DFT results

Calculations on the initial uptake of MoF6 with no inhibitor on bare W(110) vs. amorphous Si$_{3}$N$_{4}$ (4.3 nm⁻² NH$_{2}$, 4.3 nm⁻² NH) (precursor at 10 Pa) with transition-state theory on optB88-vdW//r2SCAN+rVV10 (no better than guessing on published processes) (remark: r2SCAN+rVV10 missed its lab check on sticking probabilities; first steps on ideal surfaces, not a film's selectivity; one patch of a glass that a learned potential made; the limits are for a further step that takes 1 s or no time; the slab has a lower form; this approach missed its lab check on selectivity; uptake on W(110) may be too high) yield a minimum log10 ratio of the uptake rate on W(110) to that on Si$_{3}$N$_{4}$ at 550 °C of 1.4 and a log10(uptake rate on W(110) / uptake rate on Si$_{3}$N$_{4}$) at 550 °C, upper limit of 2.4.